DFT results

At the the study of a defect in DD-RSH-CAM (on r2SCAN's structures) level, the Fᵢ defect in BaSrO₂ (R3̄m) shows a defect acceptor level above the VBM (DD-RSH-CAM) of 2.32 eV and a DD-RSH-CAM depth of the defect's deepest level from the nearer band edge of 2.32 eV.